We ran r2SCAN+rVV10 on the (301̄) surface plane of Cd₂Si₂As₃P (space group C2, #5) and found that its surface energy per unit area is 0.83 J/m2.
When the (21-31) surface of Sc3Pd2In3 (space group P-62m) is calculated with r2SCAN meta-GGA, the surface energy per unit area is 1.32 J/m2.
When the (111) surface plane of YNi₄Pt (space group Cmmm, #65) is calculated with r2SCAN meta-GGA, the surface energy per unit area is 2.06 J/m2.
When the (100) surface plane of Gd₃Pd₆Ga₂ (space group Im3̄m, #229) is calculated with r2SCAN meta-GGA, the surface energy per unit area is 1.35 J/m2.